Computed values

Within r²SCAN+rVV10, a single Mo adatom on Ru(0001) (remark: this method missed its lab check on metal adatoms) is found to have an adsorption energy relative to the free atom (negative = bound) of -5.057 eV.
the gas-phase dissociative electron attachment e⁻ + HfCl(NH2)2 → Hf(NH2)2⁻ + Cl was studied in r²SCAN-D4//ωB97X-D3(BJ) (remark: not checked against measurements), where its thermodynamic energy threshold E$_{thr}$ at 0 K equals 5.29 eV.
wurtzite GaN with Gd on 8.33% of the cation sites ((0001) film at +3% biaxial strain, one quasi-random Ga44Gd4N48 cell, single domain) was studied in PBEsol (remark: not checked against measurements), where its elastic modulus C11 equals 261 GPa, its elastic modulus C12 equals 90 GPa, its elastic modulus C13 equals 89 GPa, its elastic modulus C33 equals 274 GPa and its elastic modulus C44 equals 87 GPa.
the junction with 3.4 N atoms per nm² sandwiched between (001)-oriented C54 TiSi$_{2}$ electrodes (close-packed rows parallel across the stack, lowermost layer listed first, axes a, b, c in order of increasing length) was studied in LAK + Landauer transport (remark: the same calculation in r2SCAN missed its lab check on sharp joins of pure metals; an idealized interface), where its areal resistance equals 1.20 fΩ m², its mean electron reflection probability equals 39.5 % and its specific Landauer conductance (per unit area) equals 0.3283 ×10¹⁵ S/m².
gaseous GeCl3(StBu) (name: (tert-butanethiolato)trichlorogermane) was studied in ωB97M-V//ωB97X-D3(BJ) (remark: not checked against measurements), where its vertical IP equals 9.52 eV, its adiabatic IE equals 9.11 eV, its vertical electron affinity equals 0.24 eV, its adiabatic electron affinity equals 1.56 eV and its vertical detachment energy of the anion equals 3.21 eV.
A Zn atom (bonded to 4 O; 3.58 Å from the defect) at interstitial H (charge -1; as H on metal; nearest metals Ga at 1.6 Å, In at 2.2 Å, Zn at 3.2 Å, Zn at 3.3 Å and Zn at 3.3 Å) in amorphous In-Ga-Zn oxide (In:Ga:Zn = 3:1:2) was studied in r2SCAN (remark: not checked against measurements; a learned potential made the glass; usually not the lowest form at this charge; without the cell's charged background, about 0.2 eV higher per unit of positive charge; with the core hole its sign may differ), where its initial-state ΔBE(Zn 1s) vs. the Zn mean in the defect-free film equals 0.25 eV and its initial-state Zn 1s core-level binding energy shift relative to the same atom in the defect-free structure equals 0.04 eV.
the gas-phase reaction ZnHEt → ZnH + Et was studied in a collision-limit estimate on r²SCAN-D4//PBE0-D3(BJ) (remark: not checked against measurements), where its upper-bound log10 k(p→∞) at 200 °C, with k in s⁻¹ equals -10.1, its upper-bound log10 k(p→∞) at 300 °C, with k in s⁻¹ equals -5.2 and its upper-bound log10 k(p→∞) at 400 °C, with k in s⁻¹ equals -1.7.
The complex formed by germanium-site phosphorus and a silicon monovacancy ($\mathrm{P_{Ge}}$–$\mathrm{V_{Si}}$) in zinc-blende SiGe (an ordered alloy, charge -1, spin 1, about C3v symmetry, nucleus: Ge with 3 Si at 2.41 to 2.43 Å, with the most spin, mean of 3 alike) was studied in HSE06 (remark: the ground state is unsure), where its spin density integrated over the atom's Voronoi cell equals 0.312 electrons, its integrated s spin density inside the atomic PAW sphere equals 0.064 electrons, its spin-up minus spin-down p occupation in the atom's PAW sphere equals 0.126 electrons and its d-orbital spin population in the atom's PAW sphere equals 0.002 electrons.